Calculations on the gas-phase dissociative ionization e⁻ + PMe2(NHtBu) → PMe2 + NHtBu⁺ (rearranged) + 2 e⁻ with PBE0-D3(BJ)//ωB97X-D3(BJ) (remark: not checked against measurements) yield a thermochemical onset at 0 K of 8.04 eV.
With DFT-r2SCAN, we obtain for the point defect Se_C in 3C-SiC a nearest-neighbor Se-Si distance (charge state +2) of 2.22 angstrom and a magnitude of the Se displacement from its lattice site for defect charge +2 of 0.00 angstrom.